Calculated properties

## Sr2PdPt (P4/mmm)
DFT-r2SCAN results
electron occupation of the 4d subshell per palladium atom: 9.7
normalized first moment of the occupied Pd 4d projected density of states about E_F: -2.21 eV
electron occupation of the 5d subshell per platinum atom: 9.5
normalized first moment of the occupied Pt 5d projected density of states about E_F: -2.32 eV

## AgSbF6 (P-31c)
DFT-r2SCAN results
electron occupation of the 4d subshell per silver atom: 9.9
band center ε_4d − E_VBM of occupied Ag states: -0.46 eV
electron occupation of the 5s subshell per antimony atom: 0.6
band center ε_5s − E_VBM of occupied Sb states: -9.49 eV
electron occupation of the 5p subshell per antimony atom: 0.8
band center ε_5p − E_VBM of occupied Sb states: -6.36 eV

## silver triflate (AgCSO3F3) (R-3)
r2SCAN+rVV10 results
electron occupation of the 4d subshell per silver atom: 9.9
band center ε_4d − E_VBM of occupied Ag states: -1.37 eV
electron occupation of the 2p subshell per carbon atom: 1.4
band center ε_2p − E_VBM of occupied C states: -8.69 eV
electron occupation of the 3p subshell per sulfur atom: 1.4
band center ε_3p − E_VBM of occupied S states: -6.86 eV

## C11H10MoNO4Pt (P-1)
r2SCAN+rVV10 results
electron occupation of the 2p subshell per nitrogen atom: 3.0
band center ε_2p − E_VBM of occupied N states: -4.99 eV
electron occupation of the 1s subshell per hydrogen atom: 0.6
band center ε_1s − E_VBM of occupied H states: -6.17 eV
electron occupation of the 4d subshell per molybdenum atom: 5.1
band center ε_4d − E_VBM of occupied Mo states: -2.51 eV